Computed values

Crystal	Space group	System	Method	Distance from the Rh atom to its nearest neighbour, Se (charge -1) [Å]	Displacement of the Rh atom from the lattice site (charge -1) [Å]
MgZnSe$_2$	No. 115	Rh$_{\mathrm{Zn}}$ defect, alloy with an ordered atomic arrangement	DD-RSH-CAM	2.53	0.33